| compound | space group | case | method | result |
|---|---|---|---|---|
| YAu2GaAl | P4/nmm | +1.6% biaxial strain in the (001) plane | PET-MAD-S 1.6 (machine-learned potential) | E_strained − E_unstrained 3.269 meV atom⁻¹; average in-plane stress (tensile positive) 1.712 GPa |
| α-PbO2-type SnO₂ | - | under uniaxial strain of +2.4% in the [001] direction | SevenNet-l3i5 (machine-learned potential) | E_strained − E_unstrained 4.468 meV atom⁻¹; applied uniaxial stress (σ > 0 for tension) 4.847 GPa |
| cobalt copper selenide Co₄CuSe₈ | F4̄3m | under uniaxial strain of +1.2% in the [001] direction | PET-OMat-S (machine-learned potential) | E_strained − E_unstrained 0.414 meV atom⁻¹; applied uniaxial stress (σ > 0 for tension) 0.566 GPa |
| YNi₂Ga intermetallic | P6₃/mmc | -4.5% biaxial strain parallel to (0001) | PET-OMat-S (machine-learned potential) | E_strained − E_unstrained 53.15 meV atom⁻¹; average in-plane stress (tensile positive) -11.81 GPa |
| Ga₂AgPSe₂ | I4̄m2 | +0.5% biaxial strain parallel to (001) | DFT-PBEsol | E_strained − E_unstrained 0.243 meV atom⁻¹; average in-plane stress (tensile positive) 0.398 GPa |
| SnCa₆SiO₂ | P4/mmm | -2.4% biaxial strain parallel to (110) | PBEsol+D3 | E_strained − E_unstrained 12.41 meV atom⁻¹; average in-plane stress (tensile positive) -4.270 GPa |
| ZnCdGeSe₄ | I4̄ | -3% biaxial strain parallel to (001) | MACE-MPA-0 (machine-learned potential) | E_strained − E_unstrained 9.141 meV atom⁻¹; average in-plane stress (tensile positive) -1.881 GPa |
| B19 MoRh | Pmma | +1.2% uniaxial strain along [100] | PET-MAD-S 1.6 (machine-learned potential) | E_strained − E_unstrained 2.456 meV atom⁻¹; applied uniaxial stress (σ > 0 for tension) 4.523 GPa |
| Ti3Al | P63/mmc | +2.4% biaxial strain in the (10-10) plane, other dimensions held | HISS | E_strained − E_unstrained 17.33 meV atom⁻¹; average in-plane stress (tensile positive) 6.917 GPa |
| TiWS₂Se₂ | P6̄m2 | +2.4% biaxial strain parallel to (0001) | r²SCAN+D3(BJ) | E_strained − E_unstrained 15.30 meV atom⁻¹; average in-plane stress (tensile positive) 5.080 GPa |
| lithium magnesium bromide Li₂MgBr₄ | Cmmm | under uniaxial strain of +1.6% in the [010] direction | DFT (LDA) | E_strained − E_unstrained 0.601 meV atom⁻¹; applied uniaxial stress (σ > 0 for tension) 0.592 GPa |
| Sr2AgHgBi2 | P3m1 | +0.75% biaxial strain in the (0001) plane | MACE-MPA-0 (machine-learned potential) | E_strained − E_unstrained 0.459 meV atom⁻¹; average in-plane stress (tensile positive) 0.291 GPa |
| In2HfSiO7 | Cm | -0.8% uniaxial strain along [001] | DFT-r2SCAN | E_strained − E_unstrained 0.351 meV atom⁻¹; applied uniaxial stress (σ > 0 for tension) -0.887 GPa |
| W6Cu7 | R-3m | +3% uniaxial strain along [1-100], other dimensions held | EAM (force field) | E_strained − E_unstrained 13.63 meV atom⁻¹; applied uniaxial stress (σ > 0 for tension) 10.32 GPa |
| Ca3Mg | Cmcm | +1.5% uniaxial strain along [001], other dimensions held | PET-OMat-S (machine-learned potential) | E_strained − E_unstrained 0.756 meV atom⁻¹; applied uniaxial stress (σ > 0 for tension) 0.422 GPa |
| zirconium titanium molybdenum nitride Zr₂TiMoN₄ | P2/m | +3% equibiaxial strain in (100), other strain components zero | PET-MAD-S 1.6 (machine-learned potential) | E_strained − E_unstrained 30.98 meV atom⁻¹; average in-plane stress (tensile positive) 14.37 GPa |